First-principles data

Within r2SCAN+rVV10, V3WTe7Se (space group R3m) is found to have a magnetic moment of 0.08 μB per atom.